{"formula": "As1 Ga1 In1 P1", "sg": "R3m, #160", "case": "-4.5% (0001) biaxial strain", "xc": "MS-B86bl", "average volume per atom [Å^3/atom]": 23.1}